Computed values

At the r²SCAN level, F$_5$KTc (C2/c) shows a formation enthalpy of -2.7 eV/atom.
At the r²SCAN+U level, copper(II) orthophosphate (Cu$_3$(PO$_4$)$_2$) (P2$_1$/c) shows a formation enthalpy of -1.8 eV/atom. In experiments on Cu3(PO4)2 (P-1), the formation enthalpy is -2231.4 kJ/mol (298 K).
At the r²SCAN+rVV10 level, Ba2SnBr (C2/m) shows a formation enthalpy of -1.4 eV/atom.
At the r²SCAN level, As$_4$Hf$_3$Ni$_3$ (I$\bar{4}$3d) shows a formation enthalpy of -0.9 eV/atom.
At the r²SCAN+rVV10 level, BaCu$_3$Te$_3$ (P6$_3$/m) shows a formation enthalpy of -0.6 eV/atom.
At the r²SCAN level, AlAu$_4$CuZn$_2$ (R$\bar{3}$m) shows a formation enthalpy of -0.2 eV/atom.
According to r²SCAN, Ga$_3$Mg$_2$Zn$_5$ (Ibam) has a formation enthalpy of 0.0 eV/atom.
At the r²SCAN+rVV10 level, C$_{24}$H$_{20}$Mn$_3$N$_{10}$O$_{10}$ (P$\bar{1}$) shows a formation enthalpy of -0.4 eV/atom.
At the r²SCAN+rVV10 level, Cs$_2$LiCmI$_6$ (Fm$\bar{3}$m) shows a formation enthalpy of -1.6 eV/atom.
According to r²SCAN, Fe$_3$Ir (Pmmn) has a formation enthalpy of 0.0 eV/atom.
According to r²SCAN, CuGa$_2$NiRh$_4$ (P4/mmm) has a formation enthalpy of -0.4 eV/atom.
According to r²SCAN, B$_3$PdPt$_6$ (P1) has a formation enthalpy of -0.2 eV/atom.
According to r²SCAN, Hf2Fe (Fd-3m) has a formation enthalpy of 0.0 eV/atom.
At the r²SCAN level, Mg$_3$O$_{14}$P$_4$Sr (P2$_1$/c) shows a formation enthalpy of -2.8 eV/atom.
According to r²SCAN, Hf2RuIr (Cmcm) has a formation enthalpy of -0.9 eV/atom.
At the r²SCAN level, O$_{12}$SSi$_3$Yb$_5$ (P6$_3$/m) shows a formation enthalpy of -3.3 eV/atom.
At the r²SCAN+U level, Na3MoF7 (Cm) shows a formation enthalpy of -2.9 eV/atom.
At the r²SCAN level, GaIrPdZn (F$\bar{4}$3m) shows a formation enthalpy of -0.5 eV/atom.
According to r²SCAN+rVV10, C$_{16}$H$_{15}$NO$_3$S (P$\bar{1}$) has a formation enthalpy of -0.2 eV/atom.
According to r²SCAN, Co2RhGa4 (I4/mmm) has a formation enthalpy of -0.3 eV/atom.
At the r²SCAN+rVV10 level, Cs$_3$Mo$_2$NaS$_8$ (P$\bar{3}$m1) shows a formation enthalpy of -1.1 eV/atom.
According to r²SCAN, CuLaOP (P4/nmm) has a formation enthalpy of -2.0 eV/atom.
According to r²SCAN, iron trihydride (FeH$_3$) (Pm$\bar{3}$m) has a formation enthalpy of 0.4 eV/atom.
According to r²SCAN, AuHf$_4$NiP$_2$ (Pm) has a formation enthalpy of -0.9 eV/atom.